r²SCAN+rVV10//rev-vdW-DF2 gives CH3CHI adsorbed on Rh(111) with an I precoverage of 5.0 nm⁻² (1.01 nm² cell) (remark: the same calculation in rev-vdW-DF2 missed its lab check on clean surfaces; the slab's lower magnetic state isn't used) an energy of formation from CH4(g), HI(g) and H2(g) of 1.33 eV. r2SCAN meta-GGA predicts that a Si monovacancy in the vicinity of the Si0.75Ge0.25(110)/SiO2 interface with Si0.75Ge0.25 biaxially strained to the Si lattice parameter (0.8 Å into the Si0.75Ge0.25 from interface 2, at a site bonded to 1 O + 3 Si, Fermi level at the VBM of Si0.75Ge0.25, against Si) (remark: one site in one model; includes a wider rearrangement of the stack; its rebonding leaves an atom further out short of a bond; not checked against measurements) has a formation energy of the +1 charge state of 3.31 eV. r2SCAN meta-GGA predicts that an Al vacancy near the interface of pseudomorphic Al0.25Ga0.75N on GaN(0001) (3.5 Å into the Al0.25Ga0.75N from interface 2, the N face, (000-1), of GaN against Al0.25Ga0.75N, at a site bonded to 4 N, Fermi level at the VBM of GaN, against fcc Al) (remark: one site in one model; not checked against measurements) has a formation energy of the 0 charge state of 9.36 eV, a formation energy of the -1 charge state of 10.29 eV, a formation energy of the -2 charge state of 11.59 eV and a formation energy of the -3 charge state of 13.28 eV. r2SCAN meta-GGA gives an O monovacancy near the interface of Al2O3-capped, In-terminated InP(001) (0.1 Å into the amorphous Al2O3 from interface 1, the upper cation-terminated (001) face of InP against Al2O3, at a site bonded to 1 Al + 2 In, Fermi level at the VBM of InP, against O2 molecules) (remark: one site in one model; includes a wider rearrangement of the stack; not checked against measurements) a formation energy of the 0 charge state of 4.56 eV and a formation energy of the -2 charge state of 7.77 eV. HISS gives O vacancy close to the GaN(0001)/Al2SiO5 interface (3.3 Å into the amorphous Al2SiO5 from interface 1, the Ga face, (0001), of GaN against Al2SiO5, at a site bonded to 2 Al + 1 Si, Fermi level at the VBM of GaN, against O2 molecules) (remark: one site in one model; not checked against measurements) a formation energy of the +1 charge state of 4.53 eV and a formation energy of the 0 charge state of 6.68 eV. RPBE//rev-vdW-DF2 gives cyclo[C(CH2)CCCHCH] adsorbed on Al-terminated D023-ZrAl3(110) (remark: the same calculation in rev-vdW-DF2 missed its lab check) a formation energy referenced to gas-phase CH4 and H2 of 8.26 eV. HSE06 (relaxed in HSE06) gives F on O's site in amorphous Ga-Zn oxide (Ga:Zn = 5:1) (at an O site originally bonded to Ga at 1.86 Å, Ga at 1.86 Å, Ga at 1.95 Å, Fermi level at the conduction band minimum, against ½F2 and ½O2) (remark: a learned potential made the glass; not checked against measurements; one site in one model) an energy required to form the defect in charge state +1 of 0.08 eV and an energy required to form the defect in charge state -1 of -0.52 eV. r2SCAN meta-GGA predicts that the N_O defect in a-In-Ga-O (In/Ga = 1/5) (at an O site originally bonded to Ga at 1.86 Å, Ga at 1.89 Å, In at 2.08 Å, Fermi level at the conduction band minimum, against ½N2 and ½O2) (remark: a learned potential made the glass; not checked against measurements, and a related check on crystals missed; a single hole may be bound too weakly; one site in one model) has an energy required to form the defect in charge state 0 of 4.51 eV. r2SCAN meta-GGA predicts that H at an interstitial site near the interface between (001)-oriented bixbyite In2O3 and an amorphous Al2O3 overlayer (1.3 Å into the bixbyite In2O3 from interface 2, bonded to 1 O at charge +1, bonded to 1 In at charge -1, Fermi level at the VBM of bixbyite In2O3, against H2 molecules) (remark: one site in one model; its depth differs with its charge; not checked against measurements) has a formation energy of the -1 charge state of 4.22 eV. r2SCAN meta-GGA gives O_i point defect near the interface of a-ZrO2 on a-Al2O3 (2.7 Å into the amorphous Al2O3 from interface 1, bonded to 1 Al + 1 O at charge +2, bonded to 2 Al + 1 Zr at charge -2, Fermi level at the VBM of amorphous ZrO2, against O2 molecules) (remark: one site in one model; not converged with the cell's size; its depth differs with its charge; not checked against measurements) a formation energy of the -1 charge state of 1.76 eV. r2SCAN meta-GGA gives O_i point defect near the interface of a-HfO2 on a-Al2O3 (5.8 Å into the amorphous HfO2 from interface 1, bonded to 3 Hf + 1 O at charge +2, bonded to 4 Hf at charge -2, Fermi level at the VBM of amorphous HfO2, against O2 molecules) (remark: one site in one model; not checked against measurements) a formation energy of the +2 charge state of 0.17 eV, a formation energy of the +1 charge state of 0.49 eV and a formation energy of the 0 charge state of 0.67 eV. rev-vdW-DF2 gives Pt(111) with adsorbed CFO (remark: this method missed its lab check) an energy of formation from H2O(g), CH4(g), HF(g) and H2(g) of 1.78 eV. HISS predicts that an O vacancy in amorphous In2O3 (in cells of 150 atoms) (mean over sites, Fermi level at the conduction band minimum, against ½O2) (remark: a learned potential made the glass; not checked against measurements) has an energy required to form the defect in charge state +2 of 2.36 eV. r²SCAN+rVV10//rev-vdW-DF2 gives SiHCl2 at Si-terminated MoSi2(112) (tetragonal polymorph) precovered by 2.4 (CH3)3CN per nm² (1.65 nm² cell) (remark: the same calculation in rev-vdW-DF2 missed its lab check on clean surfaces; the layer rearranges into a higher form than its reference, and a lower one may exist) an energy of formation from HCl(g), SiH4(g) and H2(g) of -2.28 eV. r²SCAN+rVV10//rev-vdW-DF2 predicts that Ni(cyclo[CCHCHCHCH])Cp adsorbed on Ni/Si-terminated NiSi(010) (axes b < a < c) (remark: the same calculation in rev-vdW-DF2 missed its lab check; an adsorbate's ring lies on the surface, and has nearly left its metal) has a reaction energy of formation from solid nickel, gaseous CH4 and gaseous H2 of 10.61 eV. HISS predicts that a Si vacancy near the SiO2 interface on both polar faces of 4H-SiC (model 3) (3.2 Å into the 4H-SiC from interface 1, the Si face, (0001), of 4H-SiC against SiO2, at a site bonded to 4 C, Fermi level at the VBM of 4H-SiC, against Si) (remark: one site in one model; the defect moves or rebonds away from this site; not checked against measurements) has a formation energy of the +2 charge state of 4.44 eV and a formation energy of the +1 charge state of 5.72 eV. HISS gives Si on Hf's site near the interface of HfO2/SiO2 on Si(001) (0.1 Å into the amorphous SiO2 from interface 3, the second interface of SiO2 with HfO2, at a site bonded to 7 O, Fermi level at the VBM of Si, against Si and hcp Hf) (remark: one site in one model; includes a wider rearrangement of the stack; a hybrid's energy for a metal is a doubtful reference; not checked against measurements) a formation energy of the 0 charge state of 3.30 eV. RPBE//rev-vdW-DF2 gives SiFI2 adsorbed on the Co/Si termination of CoSi2(110) (remark: the same calculation in rev-vdW-DF2 missed its lab check) an energy of formation from HF(g), SiH4(g), HI(g) and H2(g) of -2.89 eV. optB88-vdW//rev-vdW-DF2 predicts that cyclo[CH2CH2CH2CHCH2CH2CHCH] adsorbed on Al/Cu-terminated θ-CuAl2(101) (remark: the same calculation in rev-vdW-DF2 missed its lab check) has a formation energy referenced to gas-phase CH4 and H2 of 6.52 eV. HISS gives interstitial H near the interface of amorphous Al2O3 on β-Ga2O3(-201) (0.2 Å into the β-Ga2O3 from interface 1, bonded to 1 O at charge +1, bonded to 3 Al at charge -1, Fermi level at the VBM of β-Ga2O3, against H2 molecules) (remark: one site in one model; includes a wider rearrangement of the stack; not converged with the cell's size; not checked against measurements) a formation energy of the +1 charge state of -3.78 eV. HSE06 hybrid DFT predicts that O vacancy in amorphous Sn–Zn–O with a cation ratio Sn:Zn of 2:1 (mean over 3 sites with 3 Sn around the O site, Fermi level at the conduction band minimum, against ½O2) (remark: a learned potential made the glass; not checked against measurements; some of its traps are shallow in r2SCAN, and may ionise in a larger cell) has an energy required to form the defect in charge state 0 of 3.23 eV. r²SCAN+rVV10//rev-vdW-DF2 gives SiH3 on Si-terminated C54 TiSi2(111) with 5.9 preadsorbed I atoms per nm² (1.36 nm² cell) (remark: the same calculation in rev-vdW-DF2 missed its lab check on clean surfaces; the surface itself rearranges; the layer has a lower arrangement that the search missed) a formation energy referenced to gas-phase SiH4 and H2 of -0.34 eV and a change in adsorbate binding energy from the clean surface (positive = weakened, negative = strengthened) of 0.09 eV. HISS predicts that oxygen vacancy (V_O) in the vicinity of the Al2O3/Si(001) interface (2.3 Å into the amorphous Al2O3 from interface 2, the lower (001) face of Si against Al2O3, at a site bonded to 3 Al, Fermi level at the VBM of Si, against O2 molecules) (remark: one site in one model; not converged with the cell's size; a lower structure may be missing; not checked against measurements) has a formation energy of the +2 charge state of 4.04 eV. DD-PBE0 predicts that oxygen vacancy (V_O) in amorphous aluminum tin zinc oxide with Al:Sn:Zn = 1:2:4 (mean over sites, Fermi level at the conduction band minimum, against ½O2) (remark: a learned potential made the glass; not checked against measurements) has an energy required to form the defect in charge state +2 of 4.79 eV and an energy required to form the defect in charge state 0 of 3.34 eV. DD-PBE0 predicts that O interstitial in 3:1:1 (In:Ga:Zn) amorphous In-Ga-Zn oxide (at a site where it rests at charge 0 as a peroxide ion, with O bonded to Zn at 1.97 Å, Ga at 2.04 Å, and O bonded to In at 2.09 Å, In at 2.19 Å, Fermi level at the conduction band minimum, against ½O2) (remark: a learned potential made the glass; not checked against measurements, and a related check on crystals missed; a single hole may be bound too weakly; one site in one model; includes a lasting rearrangement of the glass) has an energy required to form the defect in charge state -1 of 0.56 eV. r2SCAN meta-GGA gives an Al vacancy near the interface of pseudomorphic Al0.5Ga0.5N on GaN(0001) (4.1 Å into the Al0.5Ga0.5N from interface 1, the Ga face, (0001), of GaN against Al0.5Ga0.5N, at a site bonded to 4 N, Fermi level at the VBM of GaN, against fcc Al) (remark: one site in one model; the defect moves or rebonds away from this site; not checked against measurements) a formation energy of the +2 charge state of 9.49 eV. HISS predicts that oxygen vacancy (V_O) in amorphous indium gallium tin oxide with In:Ga:Sn = 1:1:1 (mean over sites, Fermi level at the conduction band minimum, against ½O2) (remark: a learned potential made the glass; not checked against measurements) has an energy required to form the defect in charge state +2 of 3.42 eV. HSE06 hybrid DFT gives an Al vacancy near the interface of SiO2 on polar Al0.25Ga0.75N surfaces (0.6 Å into the Al0.25Ga0.75N from interface 1, the metal face, (0001), of Al0.25Ga0.75N against SiO2, at a site bonded to 3 N + 1 O, Fermi level at the VBM of Al0.25Ga0.75N, against fcc Al) (remark: one site in one model; the defect moves or rebonds away from this site; includes a wider rearrangement of the stack; not converged with the cell's size; a hybrid's energy for a metal is a doubtful reference; not checked against measurements) a formation energy of the +3 charge state of 2.92 eV. HSE06 hybrid DFT predicts that an O vacancy near the interface of orthorhombic HfO2(100) on amorphous SiO2 (1.8 Å into the orthorhombic HfO2 from interface 1, at a site bonded to 3 Hf, Fermi level at the VBM of orthorhombic HfO2, against O2 molecules) (remark: one site in one model; not checked against measurements) has a formation energy of the +1 charge state of 2.53 eV, a formation energy of the 0 charge state of 6.50 eV, a formation energy of the -1 charge state of 11.70 eV and a formation energy of the -2 charge state of 16.47 eV. rev-vdW-DF2 predicts that c-C(O)CCHCHCCCH2CH2/Ir(100) (remark: this method missed its lab check) has an energy of formation from H2O(g), CH4(g) and H2(g) of 7.10 eV. HISS predicts that H interstitial close to the Si(001)/Si2N2O interface (0.1 Å into the amorphous Si2N2O from interface 2, bonded to 1 N at charge +1, bonded to 1 Si at charge -1, Fermi level at the VBM of Si, against H2 molecules) (remark: one site in one model; its depth differs with its charge; not checked against measurements) has a formation energy of the +1 charge state of -0.54 eV and a formation energy of the -1 charge state of 1.94 eV. r²SCAN+rVV10//rev-vdW-DF2 gives HfCp(NH)Cl adsorbed on Hf/N-terminated HfN(100) (remark: the same calculation in rev-vdW-DF2 missed its lab check) a formation energy referenced to solid Hf and gas-phase CH4, HCl, NH3 and H2 of 0.36 eV.